First-principles data

According to LAK on r²SCAN geometries, an H atom (of a hydroxyl; nearest O at 0.985 and 1.75 Å; its O has In at 2.13 Å (which has 5 O), In at 2.17 Å (6 O)) at an O vacancy holding two H (charge 0; as one H on metal and a hydroxyl; the missing O was bonded to 3 In; nearest metals In at 2.0 Å, In at 2.1 Å, In at 2.3 Å, Zn at 3.0 Å and Zn at 3.2 Å) in am-InGaZnO4 (remark: such values missed their lab check, which had only other elements; a learned potential made the glass; it may ionize in a larger cell; includes a lasting rearrangement of the glass) has a ²H quadrupolar coupling constant (C_Q) of 0.227 MHz and a quadrupolar asymmetry parameter ηQ of 0.03.